Calculations on the Σ5 (11 7 0)/(13 1 0)[001] asymmetric tilt grain boundary in bcc Mo with r2SCAN + Landauer transport (remark: this method missed its lab check; may not be converged) yield an area-normalized resistance of 0.882 fΩ m², a ⟨R⟩ for electrons impinging from the (11 7 0) grain of 50.9 %, a ⟨R⟩ for electrons impinging from the (13 1 0) grain of 52.6 % and a specific Landauer conductance (per unit area) of 0.5865 ×10¹⁵ S/m².
With PBEsol + Landauer transport, we obtain for the fcc Ir Σ9[11̄0](111)/(1̄1̄5) ATGB (remark: the same calculation in r2SCAN missed its lab check) an area-normalized resistance of 0.508 fΩ m², a ⟨R⟩ for electrons impinging from the (111) grain of 48.3 %, a ⟨R⟩ for electrons impinging from the (1̄1̄5) grain of 52.0 % and a specific Landauer conductance (per unit area) of 0.9875 ×10¹⁵ S/m².
Calculations on the fcc Cu(111) junction with an N areal density of 3 × 10¹⁸ m⁻² between the two Cu leads (from bottom to top, no twist between close-packed directions, aligned leads) with r2SCAN + Landauer transport (remark: this method missed its lab check on sharp joins of pure metals; an idealized interface) yield an area-normalized resistance of 0.542 fΩ m², an average probability of electron reflection of 37.7 % and a specific Landauer conductance (per unit area) of 0.6951 ×10¹⁵ S/m².